Calculated properties

amorphous ternary oxide containing indium and zinc in a mole ratio of 1 to 3, O atom (bonded to 1 In and 3 Zn; 3.12 Å from the defect) at an O vacancy with one H 3.2 Å away (charge -1; as H on metal; the missing O was bonded to 4 Zn; the metals nearest to the vacant site are Zn at 1.5 Å, Zn at 1.6 Å, Zn at 2.0 Å, Zn at 2.7 Å and Zn at 3.2 Å) by HSE06 on r2SCAN geometries (remark: such values missed their lab check; a learned potential made the glass; it may ionize in a larger cell; metals trap two of the electrons, and in HSE06 such forms are almost never as stable as charge +1) → C_Q (e²qQ/h) of ¹⁷O -3.50 MHz
am-HfO2 with a surface OH concentration of 6.7 per nm², surface Hf atom (bonded to 6 O, and to O of the adsorbate; 1.5 Å below the adsorbate-free surface's top heavy atom) beside intact adsorbed HCHO, coverage 0.84 per nm² by HSE06 ΔSCF on r2SCAN+rVV10 geometries (remark: its lab check passed, but had no case like this; one small patch, and a learned potential made the glass; at best metastable, as a reacted form is lower; a bond of the surface opens; less sure for a transition metal in a compound) → ΔBE(Hf 4f7/2) vs. the substrate peak 0.95 eV
amorphous ternary oxide containing indium and gallium in a mole ratio of 1 to 2, O atom (of those within 4 Å) whose 1s level changes most at an O vacancy (charge 0) by r2SCAN with a full core hole (remark: such values missed their lab check; a learned potential made the glass; some sites may ionize in a larger cell; some sites include a lasting rearrangement of the glass) → O K-edge XANES onset shift vs. the same atom without the defect (max of 33 sites) 0.63 eV, standard deviation (1σ) of the O K-edge absorption onset shift over 33 sites 0.36 eV, O K-edge XAS onset shift versus the same atom in the defect-free cell, averaged over 4 sites with 3 Ga neighbours -0.14 eV, site-averaged O K-edge onset shift ΔE_onset for O bonded to 2 In and 1 Ga (9 sites, relative to the same atom in the defect-free cell) -0.39 eV, site-averaged O K-edge onset shift ΔE_onset for O bonded to 2 In and 2 Ga (3 sites, relative to the same atom in the defect-free cell) -0.01 eV, site-averaged O K-edge onset shift ΔE_onset for O bonded to 1 In and 2 Ga (14 sites, relative to the same atom in the defect-free cell) -0.20 eV
corundum (alumina), complex of substitutional Zr on the Al site and substitutional Zn on the Al site, charge -1, spin 1/2, about C1 symmetry, nucleus: Al with 6 O at 1.85 to 2.01 Å, 3.52 Å from the atom with the most spin by HSE (remark: the isotropic part lacks core polarization) → smallest-magnitude principal component of A(²⁷Al) 21.8 MHz, intermediate-magnitude principal component of A(²⁷Al) 22.1 MHz, largest-magnitude principal value of the ²⁷Al hyperfine tensor 26.0 MHz
CH3Br adsorbed at the Si-terminated ZrSi2(021) surface, indexed with c < a < b by detailed balance with unit sticking on rev-vdW-DF2 (remark: this method missed its lab check on binding energies) → log10(kd/s⁻¹) for desorption at 200 °C 9.6, log10(kd/s⁻¹) for desorption at 300 °C 10.5, log10(kd/s⁻¹) for desorption at 400 °C 11.1
ZrSiO4 (I41/amd), N on O's site, net spin 2 μB at charge +3 and 1 μB at charge +2, in a metastable form at charge +2 by HISS + one-dimensional multiphonon theory with HSE06 coupling (remark: one charge is never the lowest (negative U); the same atoms are lower as another defect; the repulsion is overstated; such values missed their lab check badly, and real capture can be far faster) → direct multiphonon hole capture cross-section at 300 K, charge state +2 1.7e-21 cm²
WSi2 (C11b), (114)[1-10] symmetric tilt GB, Mg on W site, substituting on the most open W site, one solute atom per 0.82 nm² by r²SCAN (remark: not checked against measurements) → solute segregation energy, referenced to a substitutional site in bulk WSi2 (negative values favour segregation) -1.29 eV
clean (10-10) surface of AlN, C atom (in C3H8N; bonded to 3 H and N) of reacted Hf(NEtMe)4 (split into C9H24HfN3 (on Al and N) and C3H8N (on Al)), coverage 0.59 per nm² by PBEsol ΔSCF on r2SCAN+rVV10 geometries (remark: not checked against measurements; other products may be lower) → C 1s CLS referenced to C bonded to 3 H and N in free Hf(NMeEt)4, average of 4 like atoms -0.47 eV